DFT results

According to vdW-DF2, Cu4SnPbSe6 in Cm has an electronic density of states near the Fermi level (within about 0.4 eV) of 0.564 states/eV per atom.
At the SevenNet-0 (machine-learned potential) level, chromium molybdenum ruthenium silicide (CrMo$_2$Ru$_6$Si$_3$) in Immm shows a formation energy per atom of -0.36 eV per atom.
At the MS2 level, NiGe in P63/mmc (on the lattice of NiSn) shows an electronic density of states near the Fermi level (within about 0.2 eV) of 0.560 states/eV per atom, an average Fermi velocity of 6.599 10⁵ m/s and a maximum atom-resolved spin moment of 0.000 Bohr magnetons.
According to r²SCAN, intermetallic CuAgIn$_4$ in P4/mmm has a formation energy per atom of -0.06 eV per atom.